amorphous In-Zn oxide (In:Zn = 1:1), random atom, defect-free; LAK ΔSCF on r2SCAN geometries (remark: not checked against measurements; a learned potential made the glass); 1σ spread of the Zn 2p core-level binding-energy shift over 14 sites 0.23 eV